Simulation summary

Within r2SCAN shifted to the HSE06 gap, KTlHg$_{2}$F$_{8}$ (potassium thallium mercury fluoride) in P2/m, no. 10 is found to have an onset of direct absorption at 1 per μm of 3.75 eV, a calculated onset above band gap of 0.42 eV, an onset of direct absorption at 10 per μm of 5.00 eV, a direct absorption at 589 nm of 0.00 per μm and an efficiency of an ideal solar cell 0.5 μm thick by direct absorption of 0.4 %. CaNi$_{2}$B (calcium nickel boride) in P6$_{2}$22, no. 180 was studied in r²SCAN, where its mean Bader basin volume (Ca) equals 12.1 Å³, its mean Bader basin volume (Ni) equals 14.6 Å³ and its mean Bader basin volume (B) equals 11.6 Å³.